Simulation summary

1. ZB GaAs, Si atom occupying an As lattice site complexed with a Li interstitial, charge 0, C3v symmetry, atom: the defect's Si, with 4 Ga and 1 Li as neighbours: DFT-r2SCAN highest local vibrational mode (LVM) frequency with only this atom allowed to move 388 cm⁻¹, Einstein wavenumber along the intermediate principal axis (all other atoms fixed) 326 cm⁻¹, lowest principal Einstein frequency of the atom with the rest of the lattice held fixed 326 cm⁻¹
2. zinc-blende InP, C atom occupying a P lattice site complexed with a Si atom occupying an In lattice site, charge 0, C3v symmetry, atom: the defect's Si, with 1 C and 3 P as neighbours: DFT-r2SCAN (remark: further local modes may be missing) highest local vibrational mode (LVM) frequency with only this atom allowed to move 393 cm⁻¹, Einstein wavenumber along the intermediate principal axis (all other atoms fixed) 318 cm⁻¹, lowest principal Einstein frequency of the atom with the rest of the lattice held fixed 318 cm⁻¹
3. c-In2O3, Ga atom occupying an In lattice site complexed with a N atom occupying an O lattice site, charge 0, C1 symmetry, atom: the defect's N, with 1 Ga, 3 In and 1 O as neighbours: PBEsol at r2SCAN's lattice highest local vibrational mode (LVM) frequency with only this atom allowed to move 549 cm⁻¹
4. wurtzite GaN (P63mc), Zn on Ga's site next to interstitial Be, charge +1, Cs symmetry, atom: the defect's Be, with 3 N, 1 Zn and 3 Ga as neighbours: DFT-r2SCAN highest local vibrational mode (LVM) frequency with only this atom allowed to move 785 cm⁻¹, Einstein wavenumber along the intermediate principal axis (all other atoms fixed) 650 cm⁻¹, lowest principal Einstein frequency of the atom with the rest of the lattice held fixed 484 cm⁻¹
5. 4H-SiC (P63mc, hexagonal), Mg atom occupying a Si lattice site complexed with a F interstitial, 4H polytype, charge -1, C1 but nearly Cs symmetry, atom: the defect's Mg, with 1 F, 4 C and 3 Si as neighbours: DFT-r2SCAN (remark: the structure changed as it relaxed; further local modes may be missing) highest local vibrational mode (LVM) frequency with only this atom allowed to move 523 cm⁻¹, Einstein wavenumber along the intermediate principal axis (all other atoms fixed) 456 cm⁻¹, lowest principal Einstein frequency of the atom with the rest of the lattice held fixed 418 cm⁻¹
6. c-BN, C atom occupying a B lattice site, charge +1, Td symmetry, atom: the defect's C, with 4 N as neighbours: PBEsol at r2SCAN's lattice highest local vibrational mode (LVM) frequency with only this atom allowed to move 944 cm⁻¹
7. zinc-blende ZnSe, In atom occupying a Zn lattice site complexed with a N atom occupying a Se lattice site, charge 0, C3v symmetry, atom: the defect's N, with 3 Zn and 1 In as neighbours: DFT-r2SCAN highest local vibrational mode (LVM) frequency with only this atom allowed to move 528 cm⁻¹, Einstein wavenumber along the intermediate principal axis (all other atoms fixed) 495 cm⁻¹, lowest principal Einstein frequency of the atom with the rest of the lattice held fixed 495 cm⁻¹